DFT results

Formula, Space group, System, Theory, Remark, Result
silicon (Si), -, "substitutional C paired with a N interstitial defect, spin-polarized, total moment 1 μB at charge state 0 and 0 μB at charge state -1", HSE06 + one-dimensional multiphonon theory, "such values missed their lab check badly, and real capture can be far faster", direct multiphonon capture cross-section at 300 K (electron capture at charge 0) 3.5e-14 cm²; direct multiphonon capture cross-section at 150 K (electron capture at charge 0) 6.1e-14 cm²; direct multiphonon capture cross-section at 450 K (electron capture at charge 0) 2.4e-14 cm²; direct multiphonon capture coefficient at 300 K (electron capture at charge 0) 7.2e-07 cm³/s; activation energy of the capture cross-section near 300 K (electron capture at charge 0) -0.02 eV
Ta4N5, I4/m, Pt migration by the interstitial mechanism, DFT (r2SCAN), -, Bader charge of Pt (at the transition state) -0.14 e; magnetic moment of Pt (at the transition state) 0 μB; relaxation volume (at the transition state) 21.4 Å³; shortest Pt-N distance (at the transition state) 1.93 Å
amorphous InGaZnO_x (In/Ga/Zn molar ratio 3/1/1), -, "O atom (bonded to 2 In and 1 Zn; 2.79 Å from the defect) at an O vacancy holding two H (charge 0; as two H on metals; the missing O was bonded to 3 In and 1 Zn; nearest metals In at 2.1 Å, In at 2.1 Å, Zn at 2.3 Å, In at 2.5 Å and Zn at 2.9 Å)", DFT (r2SCAN), such values missed their lab check; a learned potential made the glass, quadrupole coupling C_Q of ¹⁷O 4.61 MHz; field-gradient asymmetry η 0.89
amorphous Ga2O3, -, "Ga atom (bonded to 5 O at 1.86 to 2.13 Å), sample 7, generated by quenching, no defect introduced", DFT (r2SCAN), such values missed their lab check; a learned potential made the glass, quadrupole coupling C_Q of ⁷¹Ga 11.7 MHz; field-gradient asymmetry η 0.60
(110) face of germanium capped with chlorine atoms, -, "reaction AsH3(g) + Cl* → AsH2* + HCl(g) (exchange with a surface group; the two bonds swap partners) at a surface Ge atom, 1.36 nm² surface cell", r²SCAN+rVV10, includes the strain of a crowded layer, length of the new As-Ge bond in the product 2.46 Å
reactant complex of the gas-phase reaction Ta(N(CH3)2)5 + SiH3OH → Ta(N(CH3)2)4(OSiH3) + HN(CH3)2, -, "singlet; second reactant: a molecular model of a lone silanol, in its smallest model; surface modeled: silica", ωB97M-V//ωB97X-D3(BJ), not checked against measurements, enthalpy at 298 K relative to the separated reactants -29.8 kJ/mol
Co(cyclo[C(CHCH3)CHCHCHCH])(EtCp) adsorbed on Co(0001), -, -, rev-vdW-DF2, "an adsorbate's ring lies on the surface, and has nearly left its metal", longest Co-H bond length within the adsorbate 1.82 Å; longest C-H bond length within the adsorbate 1.16 Å
Al(Me-amd)(CH3)2* → Al(Me-amd)(CH3)* + CH3* on the Al/Ru-terminated RuAl(110) surface, -, "Me-amd: N,N'-dimethylacetamidinate", optB88-vdW//rev-vdW-DF2, this method puts whole depositions too far uphill, reaction energy (each species adsorbed separately) -0.23 eV
carbon (C), "Fd-3m, #227", "substitutional Tc, charge +1, spin 1, about Td symmetry, nucleus: C with 4 C at 1.54 to 1.56 Å, 2.96 Å from the atom with the most spin, mean of 12 alike", DD-PBE0 on HSE06 geometries, -, isotropic ¹³C hyperfine coupling a -0.80 MHz; axial ¹³C hyperfine coupling b (A∥ = a + 2b) 0.69 MHz; net spin on the atom (in its Voronoi cell) 0.000 electrons
hydroxylated monoclinic ZrO2(-111) surface (4.5 bridging OH/nm²), -, "surface Zr atom (bonded to 6 O, and to N of the adsorbate; 1.6 Å below the adsorbate-free surface's top heavy atom) beside intact adsorbed N2H4, adsorbed at an areal density of 0.75/nm²", HSE06 ΔSCF on r²SCAN+rVV10 geometries, "its lab check passed, but had no case like this; less sure for a transition metal in a compound", core-level Zr 3d5/2 binding-energy shift (relative to the substrate's own line) -0.28 eV
zircon (ZrSiO4), -, "interstitial W diffusion, path: the lowest for long-range travel along one line, charge +2", DFT (r2SCAN), a change of spin could lower the barrier; the supercell may bias an open shell's anisotropy; not checked against measurements, migration barrier at a hydrostatic volume change of -1.5% 1.192 eV; migration barrier at a hydrostatic volume change of +1.5% 1.052 eV; migration barrier at -2% biaxial strain in the (001) plane 1.408 eV; migration barrier at +2% biaxial strain in the (001) plane 0.811 eV; migration barrier at -1% strain under uniaxial stress along [100] in the most favourable orientation 1.247 eV; migration barrier at +1% strain under uniaxial stress along [100] in the most favourable orientation 1.098 eV
"amorphous Al2O3 bearing OH, in a rearranged configuration", -, "recoil ejection of Al from the surface, T = 0 K, cell area A = 1.11 nm², E_recoil = 20.33 eV, outward and ⊥ surface, Al bound to 4 substrate O atoms, height −3.04 Å relative to the topmost atom, single trajectory", r²SCAN molecular dynamics, a learned potential made the glass, kinetic energy of the Al along the normal (at 4.53 fs) 18.77 eV; kinetic energy of the Al along the normal (at 9.34 fs) 15.89 eV; kinetic energy of the Al along the normal (at 13.73 fs) 12.88 eV; kinetic energy of the Al along the normal (at 19.75 fs) 9.10 eV; kinetic energy of the Al along the normal (at 26.98 fs) 6.40 eV; kinetic energy of the Al along the normal (at 33.96 fs) 5.06 eV
amorphous HfO2 with a surface fluorine density of 6.7 nm⁻², -, "C atom (bonded to 3 H and In, and to Hf of the surface) of intact adsorbed InMe3, adsorbed at an areal density of 0.84/nm²", r²SCAN ΔSCF on r²SCAN+rVV10 geometries, "not checked against measurements; one small patch, and a learned potential made the glass; the surface is metastable, as it has a lower form", core-level C 1s binding-energy shift (relative to C bonded to 3 H and In in gaseous InMe3) -0.12 eV; initial-state part of the C 1s shift (relative to C bonded to 3 H and In in gaseous InMe3) 1.14 eV; final-state (screening) part of the C 1s shift (relative to C bonded to 3 H and In in gaseous InMe3) -1.26 eV
H3O⁺-assisted Si–O bond scission by HF in the zirconium silicate cluster SiF3-OZr(OH)3 in water, -, "extra explicit H2O: 3, etchant: 1 mol/L, preassociated, mechanism: associative", B3LYP-D4/C-PCM, "this method missed its lab check; the metal has fewer neighbors than in many solids, so may react far more easily than its film; the metal may hold too few waters; forms with a further bridge, which can be much lower, were left out", Gibbs energy rise at 25 °C (between the two points that set ωB97M-V's barrier) 44.9 kJ/mol
ZnS, P63mc, "wurtzite structure, in tension along [2-1-10], other stresses relaxed", DFT (r2SCAN), -, true tensile stress (at 30% tensile strain) 11.4 GPa; true tensile stress (at 32.5% tensile strain) 11.1 GPa
tungsten (W), "Im-3m, #229", "ordered Zr-for-W substitution (1 per 16 W sites), W15Zr (Pm-3m), neutral cell, [100] uniaxial tension with lateral and shear stresses relaxed", DFT (PBEsol), not checked against measurements; earlier instabilities weren't tested, ideal tensile strength (first peak of the true stress) 28.9 GPa; engineering tensile strain at the peak stress 15 %; change in the ideal tensile strength from the pure host's -3.0 %